Calculated properties

monoclinic zirconia (P2_1/c), complex of Cl on the O site and Al on the Zr site, charge 0, on the O site with 3 Zr at 2.05 to 2.16 Å; r2SCAN; atoms-in-molecules (AIM) charge of one zirconium atom 3.3 Å from the defect's center 2.62 e; atoms-in-molecules (AIM) charge of one oxygen atom 3.3 Å from the defect's center -1.36 e; atoms-in-molecules (AIM) charge of one zirconium atom 3.5 Å from the defect's center 2.60 e; atoms-in-molecules (AIM) charge of one oxygen atom 3.6 Å from the defect's center -1.30 e; atoms-in-molecules (AIM) charge of one oxygen atom 3.8 Å from the defect's center -1.35 e; atoms-in-molecules (AIM) charge of one oxygen atom 3.9 Å from the defect's center -1.30 e